At the DFT (PBEsol) level, orthorhombic ScHfLuTi5 (space group No. 38) shows a DOS near EF (about ±0.2 eV) of 0.893 states/eV per atom.

According to vdW-DF-cx, ScPt2Ga (space group P4/mmm) has a formation energy of -0.97 eV atom⁻¹.

According to DFT (PBEsol), Ag2HgGeS4 (space group I-42m) has a lowest zone-centre optic mode frequency (negative when imaginary) of 25.07 cm^-1.

At the r2SCAN meta-GGA level, Ir5Pt3Ni2 (space group Cm) (Cm order with 50% unlike pairs) shows a volume per atom of 13.9 Å^3/atom.